Task: estimate the r2SCAN result for K5AuO2Te in P4/mmm.
Answer: hole conductivity effective mass (directional harmonic mean) 2.067 m₀, Voigt–Reuss–Hill shear modulus 12.16 GPa, Hill-averaged Young's modulus 31.42 GPa, elastic stiffness c11 46.02 GPa, elastic stiffness c12 8.82 GPa and elastic stiffness c13 15.06 GPa

Task: estimate the r2SCAN result for the Pt_Ni^{0} defect (next to 4 Fe, 3 Mn, 4 Ni and 1 Pt) in MnFe2Pt2Ni5 in C2/m (30-atom simulation cell, with respect to the elemental phases).
Answer: formation energy E_f -0.42 eV

Task: estimate the MN15-L result for the In_Zn defect (next to 4 Au, 4 Ir and 6 Zn) in Ir2AuZn3 in P4/mmm (1 in every 12 substituted).
Answer: near-Fermi-level density of states (DOS, window half-width ≈ 0.4 eV) 0.249 states/eV per atom

Task: estimate the r2SCAN result for a (110)-oriented Y3PdZn2 surface in P4/mmm (9.9 Å thick).
Answer: theoretical band gap E_g 0.00 eV

Task: estimate the MS-PBEl result for TaRh7 in Fm-3m.
Answer: near-Fermi-level density of states (DOS, window half-width ≈ 0.4 eV) 0.960 states/eV per atom

Q: What does HSEsol give for the Ge_Si defect (next to 6 Sc and 3 Zr) in ScZrSi in P31m (1 in every 18 substituted)?
A: The near-Fermi-level density of states (DOS, window half-width ≈ 0.4 eV) is 0.760 states/eV per atom.

Task: estimate the r2SCAN result for the Li_La^{0} defect in double perovskite LiLa2ReO6 (40-atom simulation cell).
Answer: mean outward displacement of first-shell atoms from the defect site 0.057 Å and maximum displacement of a host atom from its unrelaxed position 0.224 Å

Task: estimate the r2SCAN result for a (11-20)-oriented AgCuF6 surface in R-3 (7.9 Å thick).
Answer: surface energy per unit area 0.72 J m-2

Q: What does LDA give for the Pb_Si defect in D88 Zr5Si3 (5.56% Pb substitution)?
A: The near-Fermi-level density of states (DOS, window half-width ≈ 0.4 eV) is 0.546 states/eV per atom.

Task: estimate the PBEsol result for Zr4NiS8 in C2/m.
Answer: lowest zone-center optical phonon frequency (negative if imaginary) 91.13 cm-1

Task: estimate the r2SCAN result for the Ga_Si defect (6-fold site) in Zr2Ni12Si7 in P-3 (1 in every 14 substituted) (remark: doubtful: the average over energy may be far from the value at the Fermi level itself, and can even change the other way).
Answer: near-Fermi-level density of states (DOS, window half-width ≈ 0.4 eV) 0.498 states/eV per atom

Task: estimate the r2SCAN+rVV10 result for the (10-10) surface of Ti7Ni3 in P63mc (13.5 Å film).
Answer: near-Fermi-level density of states (DOS, window half-width ≈ 0.2 eV) 1.161 states/eV per atom